First-principles data

thallium niobium selenide (Tl2Nb3Se6) (P-62m) by DFT-r2SCAN → shear modulus 30 GPa, Young's modulus 77 GPa